DFT results

With ωB97X-D3(BJ), we obtain for the homogeneous gas-phase silylation step GeCl4 + SiHCl3 → GeCl3SiCl3 + HCl an activation entropy at 298 K and 1 bar (from separated reactants, singlet path) of -153.4 J/(mol K) and a zero-point contribution to the activation enthalpy (from separated reactants, singlet path) of -7.3 kJ/mol.

With r²SCAN, we obtain for oxygen vacancy near the a-SiO2/a-InGaZnO4 interface (model 2) (0.5 Å into the amorphous SiO2 from interface 2, total charge +2, reaction: H in the O vacancy + H on a nearby anion → the vacancy + H2) (remark: one path at one site in one model; the reactants have a lower arrangement; not checked against measurements) a forward barrier of 0.22 eV and a reaction energy (final less initial state) of -0.45 eV.

With r2SCAN+rVV10, we obtain for a neutral C atom on Si's site in clean Si(001)-2×1, strained by −1.5% in its plane (2.29 nm² cell) (remark: this method missed its lab check) a segregation energy from the ninth atomic layer to the top atomic layer (negative if favourable) of -0.69 eV, a segregation energy from the ninth atomic layer to the second atomic layer (negative if favourable) of -0.20 eV, a segregation energy from the ninth atomic layer to the third atomic layer (between the dimer rows) (negative if favourable) of 0.38 eV, a segregation energy from the ninth atomic layer to the third atomic layer (under a dimer row) (negative if favourable) of -0.70 eV, a segregation energy from the ninth atomic layer to the fourth atomic layer (between the dimer rows) (negative if favourable) of 0.29 eV and a segregation energy from the ninth atomic layer to the fourth atomic layer (under a dimer row) (negative if favourable) of -0.64 eV.

Calculations on the point defect Cl_i in zinc-blende CdS with HSE06 yield a distance from the Cl atom to its nearest neighbour, S (charge +1) of 2.08 Å and a distance from the Cl atom to its nearest neighbour, Cd (charge -1) of 2.56 Å.

With LDA, we obtain for antipolar orthorhombic (Pbca) ZrO2 with La on 6.25% of the cation sites, Si on 3.12% of the cation sites and compensating vacancies on 1.56% of the O sites (stress-free, one quasi-random Zr29La2SiO63 cell) (remark: not checked against measurements) an energy relative to the polar Pca21 phase of -1.7 meV per formula unit.

With LDA, we obtain for La,Gd-codoped polar orthorhombic (Pca2_1) HfO2 with La on 6.25% and Gd on 6.25% of the cation sites and compensating vacancies on 3.12% of the O sites (zero external stress, one Hf28La2Gd2O62 SQS supercell, one domain, index 1 for the long axis and 3 for the polar axis, pointing along P relative to fluorite) (remark: not checked against measurements) an elastic constant C44 of 63 GPa, an elastic constant C55 of 66 GPa and an elastic constant C66 of 88 GPa.

With rev-vdW-DF2//r2SCAN+rVV10, we obtain for SiH4 adsorbed on hydroxylated monoclinic HfO2(-111), with 2.3 terminal OH, 2.3 bridging OH and 2.3 H2O per nm² (adsorbed as the whole molecule, 0.76 per square nanometre) (remark: not checked against measurements) an adsorption energy (negative if bound) of -0.29 eV.

Calculations on an In atom (with a share of the trapped electrons; neighbours O at 2.21, 2.21, 2.24 and 2.29 Å; nearest metal In at 3.14 Å; 1.76 Å from the defect) at an O vacancy (charge 0; the missing O was bonded to 3 In; nearest metals In at 1.8 Å, In at 1.9 Å, In at 2.3 Å, Ga at 3.2 Å and Zn at 3.6 Å) in low-density amorphous structure of InGaZnO4 at 4.75 grams per cubic centimetre with LAK on r2SCAN geometries (remark: such values missed their lab check, which had only other elements; a learned potential made the glass) yield a quadrupole coupling C_Q of ¹¹⁵In of -119 MHz and a field-gradient asymmetry η of 0.28.

With r2SCAN+rVV10//rev-vdW-DF2, we obtain for Al/Ir(111) adlayer system with atomic Al (lateral cell area: 1.03 nm²) (remark: not checked against measurements) a mean formation energy per adsorbate (13.6 per nm², against Al(s)) of -1.23 eV and a mean formation energy per adsorbate (15.5 per nm², against Al(s)) of -1.12 eV.

With HSE06, we obtain for a doubly H-occupied O vacancy in amorphous indium gallium zinc oxide (In:Ga:Zn = 4:1:1) (average over sites) (remark: a learned potential made the glass; not checked against measurements; the RPA puts such levels lower in energy) a transition level below conduction band (+2/0) of -0.92 eV and a transition level below conduction band (+2/0, after any downhill hop at each charge) of -0.88 eV.

Calculations on CH3CHCH2 on Ni-terminated delta-Ni2Si(100) (axes b < a < c) with rev-vdW-DF2 yield a zero-point energy change on adsorption of 0.05 eV, a net Bader charge on the adsorbate of -0.07 e, a work function change on adsorption (one adsorbate per 1.05 nm²) of -0.44 eV and a highest harmonic wavenumber of the adsorbate of 3109 cm-1.

With DD-PBE0 on HSE06 geometries, we obtain for the point defect Tc_Si in quartz (SiO2) (P3_221, trigonal) (charge state +2, total spin 1/2, approximate point group C2) a net spin on all the O atoms of 0.30 electrons, a net spin on all the Si atoms of 0.01 electrons and a net spin on all the Tc atoms of 0.69 electrons.

With RPBE//rev-vdW-DF2, we obtain for CH on Si-terminated CoSi2(111) with 13.5 preadsorbed Si atoms per nm² (lateral cell area: 1.12 nm²) (remark: the same calculation in rev-vdW-DF2 missed its lab check on clean surfaces) a formation energy (against CH4(g) and H2(g)) of 1.25 eV and a change in adsorption energy from the clean surface (positive if weaker) of -1.06 eV.

With PBEsol, we obtain for La/W co-substituted anatase TiO2 with 2 La and 1 W on the Ti sublattice per 8 f.u. (lowest-energy config. found, stress σ = 0, s.g. P1, ideal anatase axes a ≤ b) (remark: not checked against measurements; the anatase cell is probably only metastable; the anatase cell is partly reconstructed) a lattice constant a of 3.793 Å, a lattice constant b of 3.923 Å, a lattice constant c of 10.817 Å, a volume per formula unit of 39.50 Å³ and a largest deviation of a cell angle from 90° of 10.2 degrees.

With rev-vdW-DF2, we obtain for an ordered monolayer of the thiol C8H18S (R-SH → RS* + H*, R = octyl, H* on a surface anion) on adsorbate-free AlN(10-10) (coverage 3.24 molecules nm⁻², 1 per surface cell) a number of gauche bonds in the tails of 0 per cell, a mean number of bonds to the surface of 2 per molecule and a mean bond length from the molecule's S to the surface's Al of 2.47 Å.

Calculations on solid Zr(C7H7)(C5H4Me) (C7H7 has SMILES C1=CC=C[CH-]C=C1) (molecular solid, P21/c, 4 f.u. per primitive cell) with rev-vdW-DF2 yield a density of 1.650 g/cm³, a lattice constant along the unique axis of 8.216 Å and a lowest optical phonon wavenumber at Γ of 24 cm-1.

With RPBE//r2SCAN+rVV10, we obtain for an inhibitor layer of (diethylamino)trimethylsilane (bound by SiMe3(NEt2) → SiC7H18N* + ½ H2) on TiN(100) (clean surface) (slab cell with a surface area of 1.78 nm²) (remark: r2SCAN+rVV10 missed its lab check on layers' densities and losses; this layer may not form) a reaction energy per added molecule (from 0 to 0.6 per nm²) of 1.36 eV, a reaction energy per added molecule (from 0.6 to 1.1 per nm²) of 1.81 eV, a reaction energy per added molecule (from 1.1 to 1.7 per nm²) of 1.76 eV and a reaction energy per added molecule (from 1.7 to 2.2 per nm²) of 2.08 eV.

With rev-vdW-DF2, we obtain for the splitting of adsorbed SiF3CH3 into adsorbed SiF2CH3 and one F adatom on the Si-terminated (112) face of tetragonal MoSi2 precovered with fluorine at an areal density of 14.5 atoms/nm² (lateral cell area: 1.24 nm²) (remark: this method missed its lab check on clean surfaces' barriers; the layer has a lower arrangement that the search missed; the surface itself rearranges; counts from the reactant's rearranged layer; the top may be too high, as its layer is in a higher form than the reactant's; may include a further rebuilding of the surface) an energy of the transition state relative to the gas-phase reactant of 2.06 eV and an energy of the transition state less that on the clean surface, both relative to the gas of 1.37 eV.

With rev-vdW-DF2, we obtain for N at the Cu(111)/bilayer graphene coincidence interface (one solute atom per 0.66 nm², matched at 12:13 surface cells, rotated by 16.1°, graphene strained by -1.5% and -1.5%) (remark: the same calculation in r2SCAN missed its lab check; an idealized interface, with no sites tried inside the graphene) a Rice-Wang change in the work of separation per solute atom (negative if embrittling) (solute on the Cu fracture surface) of -0.09 eV.

Calculations on a free-standing (101) film of 6 cation layers cut from tetragonal (P42/nmc) ZrO2 (indexed on a 3.6 × 3.6 × 5.2 Å cell, 1×2 cell, bare, doped with 2 Y for Zr and 1 O vacancy per 91 Å² cell, dopants in the middle layers) with r2SCAN+rVV10 (remark: not checked against measurements) yield a mean effective coordination number of Y of 7.8, a mean bond length of Y of 2.327 Å, a mean Bader charge of Y of 2.26 e, a shortest distance from Y to Y of 7.23 Å, a shortest distance from Y to O vacancy of 4.07 Å and a mean change in the bond vectors far from the dopants of 0.12 Å.

Calculations on the elementary step PF2O* + * → PFO* + F* on Rh(111) with optB88-vdW//rev-vdW-DF2 (remark: the same calculation in rev-vdW-DF2 missed its lab check) yield an activation barrier from the adsorbed reactant of 1.20 eV.

Calculations on the gas-phase electron-impact dissociative ionization BrCN + e⁻ → N⁺ + CBr + 2e⁻ (parent molecule: cyanogen bromide) with r2SCAN-D4//ωB97X-D3(BJ) yield a thermochemical threshold energy at 0 K of 22.62 eV.

With HSE06, we obtain for a vacancy of Al in theta-Al2O3 (C2/m) (charge 0, spin 3/2, on the Al site with 4 O at a mean 1.77 Å, about C2 symmetry, nucleus: Al with 6 O at 1.86 to 2.03 Å, 4.35 Å from the atom with the most spin, mean of 2 alike) (remark: the ground state is unsure; the isotropic part lacks core polarization) a principal ²⁷Al hyperfine value (smallest in size) of -3.04 MHz, a principal ²⁷Al hyperfine value (middle in size) of -3.77 MHz and a principal ²⁷Al hyperfine value (largest in size) of -4.04 MHz.

With r2SCAN on PBEsol geometries, we obtain for hydrogen atoms inserted at random interstitial positions in Co (P6_3/mmc, hexagonal) (concentration of 12.0 per 100 lattice sites, magnetic moments initialized parallel) (remark: this functional tends to overestimate metals' moments) a density of states at the Fermi level of 0.66 states/(eV atom).